{"formula": "KLaRu2O6", "sg": "P4/mmm, No. 123", "xc": "PBEsol", "lattice constant a [Å]": 3.949, "lattice constant c [Å]": 7.640, "density [g/cm³]": 6.635, "mean distance to the nearest neighbour [Å]": 2.091, "mean distance from Ru to its 6 nearest neighbours [Å]": 1.965}
{"formula": "GaSe", "case": "free-standing 2D crystal, two layers, turned 180°, Se over Se", "xc": "r2SCAN+D3(BJ)", "lattice constant a [Å]": 3.749, "mean distance to the nearest neighbour [Å]": 2.444, "height between the outermost atoms [Å]": 13.42, "spacing of the two layers' centres [Å]": 8.670}